Simulation summary

| Formula | Space group | Case | Method | Result |
|---|---|---|---|---|
| CoMoTiV | F-43m | (1 1 0)-oriented surface, 8.4 Å film | HISS | electronic density of states near the Fermi level (within about 0.2 eV) 0.476 states/eV per atom |
| B<sub>2</sub>CNi<sub>2</sub>Yb | I4/mmm | substitutional phosphorus impurity at the carbon site (PC), 1 in 5 | r2SCAN | cell parameter a 3.560 Å; unit-cell edge length c 10.38 Å; average distance from the impurity site to the 2 nearest atoms 1.948 Å; relative change in volume per atom 4.013 % |